Calculated properties

Compound  Symmetry  Case  Functional  Remark  Result
monoclinic hafnia  -  zirconium-zirconium pair (ZrHf–ZrHf), charge -1, spin 1/2, about C1 symmetry, nucleus: O with 2 Hf at 2.00 to 2.10 Å and 1 Zr at 2.09 Å, 2.09 Å from the atom with the most spin  DD-PBE0 on HSE06 geometries  -  ¹⁷O Fermi contact term -1.76 MHz; A_dip(¹⁷O) (A∥ = A_iso + 2A_dip) -3.59 MHz; nuclear quadrupole coupling constant of ¹⁷O 1.04 MHz; Voronoi spin population of the atom 0.054 electrons
β-Ga2O3  C2/m  Mg on Ga's site next to Sn on Ga's site, charge +1, spin 1/2, on the Ga site with 6 O at a mean 2.00 Å and the Ga site with 6 O at a mean 2.00 Å, about C1 symmetry, nucleus: O with 2 Ga at 1.81 to 1.82 Å and 1 Mg at 1.98 Å, 2.89 Å from the atom with the most spin  r2SCAN on HSE06 geometries  in a test radical the isotropic part was over 25% off the all-electron value  ¹⁷O Fermi contact term -8.79 MHz; A_dip(¹⁷O) (A∥ = A_iso + 2A_dip) -9.88 MHz
Si2N2O  Cmc21  B on Si's site next to F on O's site, charge -1, spin 1/2, about C1 symmetry, nucleus: N with 3 Si at 1.70 to 1.80 Å, 1.8 Å from the atom with the most spin  PBEsol on HSE06 geometries  this charge is never the stable one  isotropic ¹⁴N hfcc 7.09 MHz; axial part b of the ¹⁴N hyperfine interaction (A∥ = a_iso + 2b) 0.72 MHz; C_Q(¹⁴N) -2.20 MHz; Voronoi spin population of the atom 0.017 electrons
MoCl₃* → MoCl₂* + Cl* on Si-terminated Mo₃Si(110) with 17.7 Si/nm² preadsorbed  -  in-plane cell area 1.35 nm²  optB88-vdW//rev-vdW-DF2  this method puts whole depositions too far uphill; the surface itself rearranges; an adsorbed state may be short-lived; the search may have missed a lower arrangement of the layer  reaction energy at infinite separation of the adsorbed species -0.63 eV
zinc-blende CdTe  F-43m  W on Cd's site, in its lowest form at each charge  r2SCAN meta-GGA  not checked against measurements  lowest principal value of the defect elastic dipole, q = +1, Fermi energy at the valence-band maximum (expansion positive) -1.9 eV; intermediate principal value of the elastic dipole tensor (positive = expansive) for charge state +1, Fermi level at the VBM -1.9 eV; P_max(q = +1, E_F = E_VBM), largest eigenvalue of the elastic dipole tensor (positive = expansion) 1.4 eV
gas-phase dissociative ionization e⁻ + La(NMe2)2(OH) → La(NMe2)2 + OH⁺ + 2 e⁻  -  -  ωB97M-V//ωB97X-D3(BJ)  not checked against measurements  0 K thermochemical threshold energy 18.25 eV
vanadium disilicide (VSi₂)  P6₂22  Br bound to the Si vacancy, Br adjacent to 5 V and 9 Si, including the cost of creating the Si vacancy, relative to gas-phase Br₂ and pure silicon  r2SCAN meta-GGA  not checked against measurements  heat of solution without zero-point correction 3.52 eV; zero-point-corrected energy of solution ΔE_sol 3.55 eV
Rh-on-Rh(211) thermal ALD (precursor: Rh(EtCp)(1,3-CHD), reactant: O₂)  -  doses: 10 Pa for 2 s then 100 Pa for 10 s, with 5 s purges, chd: 1,3-cyclohexadiene  a mean-field microkinetic model on optB88-vdW//rev-vdW-DF2 (worse than guessing on published processes)  this model missed its lab check; every site acts as a step edge in the model; the precursor already loosens a ligand as it lands; the model has no sink for the precursor's carbon, so any that stays limits growth; crowding rests on a rough rule; saturation is unsure, as dense layers rebuild the surface; no growth of Rh, with solid RhO2 favoured; that may be false, as this functional puts deposition too far uphill  net number of Rh atoms deposited per unit area per cycle at 100 °C 0.00 atoms/nm²
W_2 on Mo(110)-(2×1)-O (0.5 ML, threefold hollow sites)  -  lowest-energy configuration found, surface reaction allowed  RPBE  the same calculation in r2SCAN+rVV10 missed its lab check; it reacts with the surface, and a lower structure may well be missing  energy released per atom when isolated adatoms aggregate into the cluster (positive if exothermic) 1.09 eV; formation energy per metal atom (reference: bulk metal) 1.13 eV; per-atom atomization energy of the supported cluster, to free atoms and the bare surface 6.53 eV
AlOs  Pm-3m  substitutional palladium on the aluminum site (PdAl)  r2SCAN meta-GGA  -  Bader charge on Pd -0.19 e; atomic magnetic moment of palladium 0 Bohr magnetons; relaxation volume 2.4 Å3; minimum Pd-Os distance 2.61 Å; minimum Pd-Al distance 2.99 Å
rhombohedral LaAlO3  R-3c  interstitial H, net spin 1 μB at charge 0 and 0 μB at charge -1  DD-r2SCAN  one charge is never the lowest (negative U)  (-/0) level relative to the valence band maximum 3.74 eV; (-/0) level's depth below the conduction band minimum 2.50 eV
rupture of the Si–N linkage upon HF₂⁻ attack on Si(NH₂)₃–NH₂ (a molecular model of silicon nitride) in aqueous media  -  extra explicit waters: 6, etchant: 1 M, mechanism: associative  r2SCAN-D4/SMD//B3LYP-D4  this method missed its lab check  Gibbs free energy of association of the separated reactants into the reactant complex at 25 °C -7.3 kJ/mol; G(TS1) − G(separated reactants) for Si–F formation at 25 °C 14.2 kJ/mol; G_rel of the intermediate (adduct, 25 °C, separated reactants as reference) -38.5 kJ/mol; ΔG_TS2 relative to the free reactants (Si-N breaking, T = 25 °C) -12.1 kJ/mol; free energy of the product complex with respect to the isolated reactants at 25 °C -57.0 kJ/mol
gaseous AlCl2(dmae)  -  name: dichloro(2-dimethylaminoethoxo)aluminium  binary-encounter-Bethe (BEB) theory on G0W0 levels//ωB97X-D3(BJ)  not checked against measurements  electron kinetic energy at the ionisation cross-section peak (E_peak) 74 eV
quartz (silicon dioxide)  P3₂21  copper-germanium pair (Cuᵢ–Ge(Si)), charge +2, spin 1/2, about C1 symmetry, nucleus: O with 2 Si at 1.63 to 1.66 Å, 2.46 Å from the atom with the most spin  HSE06 hybrid DFT  -  smallest-magnitude principal value of the ¹⁷O hyperfine tensor -7.95 MHz; intermediate-magnitude principal value of the ¹⁷O hyperfine tensor -8.05 MHz; ¹⁷O principal hyperfine coupling constant (largest in magnitude) -16.5 MHz; core-polarisation term of the isotropic ¹⁷O HFCC 1.78 MHz
cubic indium(III) phosphide  F-43m  hydrogen-phosphorus pair (Hᵢ–P(In)), charge +1, atom: P with 1 H at 1.43 Å, 3 In at 2.56 Å and 1 P at 3.25 Å, 1.4 Å from the defect  PBEsol ΔSCF on r2SCAN geometries  such values missed their lab check, which had only other elements; one k-point can split like atoms by about 0.3 eV  P 2p core-electron binding energy shift (ΔCEBE) relative to the pristine lattice 0.41 eV
Ir(acac)3 on the B-covered Ir(111) surface (B coverage 23.6 nm⁻²)  -  1.61 nm² cell, acac: acetylacetonate  rev-vdW-DF2  this method missed its lab check on clean surfaces; the search may have missed a lower arrangement of the layer; the clean surface was searched harder than the layer  E_ads − E_ads(clean surface), positive if weaker 0.52 eV
hydrogenated amorphous silicon, with 10% H (modelled as H12Si108)  -  reaction Si-H + HBr → Si-Br + H2 of one molecule with one Si-H bond, at one 1.49 Å bond picked for a low transition state, with the attacked Si bonded to H at 1.49, Si at 2.32, Si at 2.32 and Si at 2.35 Å, and the leaving H to 1 Si  rev-vdW-DF2 on r2SCAN+rVV10 geometries  not checked against measurements; a learned potential made the glass; some cells of the glass have a lower form  encounter complex energy relative to the infinitely separated molecule and glass -0.16 eV
an N dangling bond (backed by three Ga) with added F near the interface of Si3N4 on the polar faces of GaN  -  1.0 Å into the GaN from interface 2, the N face, (000-1), of GaN against Si3N4  HSE06 hybrid DFT  one site in one model; a lower structure may be missing; the passivant doesn't stay bonded at the defect; the defect moves or rebonds away from this site; its depth differs with its charge; this method missed its lab check  E(-1/-2) − E_V, with E_V of GaN 1.87 eV
ferroelectric LiTaO3  R3c  interstitial Ag  r2SCAN with HSE06 band edges  a lower state may be missing; the carriers may be the host's own; a charge may not be stable; a further charge may be stable; the guest may have taken a host atom's site  most positive stable charge state 5 e
copper dialuminide (CuAl₂)  I4/mcm  unsupported (110) film with a thickness of 3.11 nm, made, ordered nitrogen adsorption at 4.9 atoms/nm² on the upper face of a slab of 29 atomic planes, each side ending in Al initially 1.35 Å from the Al plane beneath  r2SCAN meta-GGA  this method missed its lab check on elements' work functions  average work function of the top and bottom surfaces 4.55 eV
a-InGaZnO₄ terminated by OH at an areal density of 6.9 nm⁻²  -  band of the skeletal bend at O bonded to Al, C and Ga (mixed with the Al-O stretch of O bonded to Al, C and Ga; one mode per cell) at the reacting site before the step O-AlMe(OiPr)* + H2O → O-Al(OH)(OiPr)* + CH4 (earlier: AlMe2(OiPr) monomer binds at O-H and loses Me as CH4), in-plane cell area of 1.2 nm²  GGA-PBEsol  such values missed their lab check in r2SCAN+rVV10; one small patch, and a learned potential made the glass  harmonic vibrational wavenumber ν̃ 619 cm-1
layered hexagonal ZnS alloyed with Ca (4.17% of the cation sublattice), flat layers imposed  -  relaxed lattice parameters and positions (zero stress), one Zn₄₆Ca₂S₄₈ SQS, no configurational averaging  DFT-LDA  not checked against measurements  energy above the wurtzite phase 326.7 meV per formula unit
Si(100)-(2×1):H with H–Si–Si–H dimers  -  surface Si atom (bonded to 4 Si, and to Co of the adsorbate; 1.3 Å below the adsorbate-free surface's top heavy atom) beside the adsorbed product of the step Si-H* + CoCp(CO)2 → Si-Co(CO)2* + CpH, 0.85 nm⁻² coverage  r2SCAN on r2SCAN+rVV10 geometries  the product may have lower forms  ground-state Bader charge of Si -0.14 e; QTAIM charge of Si in the presence of the core hole, including the hole's charge -1.42 e
nitrogen on the oxygen site with added fluorine near the interface of a-HfO₂ on a-In₂O₃  -  in the amorphous In₂O₃, 0.6 Å away from interface 1  TASK  one site in one model; the glass itself may hold the carrier; the defect moves or rebonds away from this site; an unsure charge correction; its depth differs with its charge; the same calculation in HSE06 missed its lab check  (+4/-2) charge transition level above the VBM of amorphous In₂O₃ 1.56 eV
regular Si atom (as a self-trapping site) near the interface of HfO2/nitrided SiO2 on Si(001)  -  2.3 Å into the amorphous SiO2 from interface 1, the upper (001) face of Si against SiO2, at a site bonded to 4 O, Fermi level at the VBM of Si  HSE06 hybrid DFT  one site in one model; not checked against measurements  relative formation energy at q = 0, referenced to the neutral site as built 0.00 eV
elementary step *Al(CH₃CH(CH₂)CH₃)2 → *Al(CH₃CH(CH₂)CH₃) + *CH₃CH(CH₂)CH₃ over the Al–Ru-terminated RuAl (110) facet  -  -  r2SCAN+rVV10//rev-vdW-DF2  this method puts whole depositions too far uphill; the slab's lower magnetic state isn't used  reaction energy at infinite separation of the adsorbed species -0.42 eV
monoclinic ZrO₂, space group P21/c, doped with indium (6.25% of cation sites) and containing 1.56% compensating oxygen vacancies  -  in-plane lattice fixed to the polar phase's (001) plane at 0% biaxial strain, most stable orientation of this phase, one Zr₃₀In₂O₆₃ special quasirandom structure  GGA-PBEsol  not checked against measurements  total energy difference with respect to the Pca2_1 ferroelectric film -42.9 meV per formula unit
Nb₄N₃  I4/mmm  oxygen interstitial (Oᵢ), other low-energy O position, CN = 6 (Nb), 2.07 Å to the nearest regular Nb lattice site  r2SCAN+rVV10 on rescaled r2SCAN geometries  not checked against measurements; the lowest interstitial has a host atom off its site, which may take a high barrier to reach  E − E_min, E_min being r2SCAN's most stable O site (6 Nb neighbours, host N off its ideal sites), without zero-point correction 0.18 eV
aqueous-phase silicon–nitrogen bond hydrolysis assisted by H₃PO₄ in silicon nitride modeled as the Si(NHSiH₃)(NH₂)₂-NH₂ cluster  -  extra explicit waters: 3, etchant: 1 M, mechanism: associative  ωB97M-V/SMD//B3LYP-D4  this method missed its lab check  TS2 electronic energy (2 × H transfer, vs. free reactants) -88.5 kJ/mol; third-intermediate (adduct) electronic energy relative to the reactants at infinite separation -149.5 kJ/mol
amorphous In-Ga-Zn oxide (In:Ga:Zn = 1:1:2)  -  O atom (neighbours Zn at 2.00 Å (which has 4 O), Zn at 2.02 Å (4 O), Zn at 2.03 Å (4 O), In at 2.17 Å (6 O); 3.62 Å from the defect) at an O vacancy with one H 3.4 Å away (charge -1; as H on metal; the missing O was bonded to 1 Ga and 3 Zn; the metals nearest to the vacant site are Zn at 1.5 Å, Ga at 1.6 Å, Zn at 2.8 Å, Zn at 3.3 Å and Zn at 3.4 Å)  r2SCAN meta-GGA  such values missed their lab check; a learned potential made the glass; metals trap two of the electrons, and in HSE06 such forms are almost never as stable as charge +1  ¹⁷O quadrupolar coupling constant C_Q -1.38 MHz; electric field gradient asymmetry parameter 0.39
m-ZrO₂ (001) slab in vacuum (P21/c, 6 cation layers)  -  2×1 cell, bare, doped with 2 N for O and 1 O vacancy per 54 Å² cell, dopants in the middle layers  r2SCAN+rVV10  not checked against measurements; the doped film is only metastable  average number of cation neighbors of N 4; average N bond length 2.170 Å; ⟨q_Bader⟩ of N -1.69 e; minimum distance r_min from N to the O vacancy site 4.02 Å; min. N–N pair distance 5.59 Å; shortest distance from O vacancy to N 2.23 Å
SiCH₃ on CH₃-covered, Si-terminated NiSi₂(111) (CH₃ coverage 5.2 nm⁻²)  -  in-plane cell area 1.15 nm²  rev-vdW-DF2  -  q_Bader(ads) 0.10 e; ΔWF on adsorption -0.26 eV; upper end of the adsorbate's harmonic vibrational spectrum 3031 cm-1